crystal & symmetry & system & theory & remark & result \\
\hline
AgSn$_{2}$TeSe$_{3}$ & R-3m & neutral interstitial argon atom, 28-atom supercell, referenced to the pure elements & r2SCAN+SOC & doubtful: it includes the strain energy of another functional's geometry & defect formation energy 0.73 eV \\
(11-20) ordered Cd$_{0.25}$Zn$_{0.75}$Se$_{0.5}$Te$_{0.5}$ surface & R3m & 8.4 Å thick layer & HISS & - & ionization potential 6.28 eV \\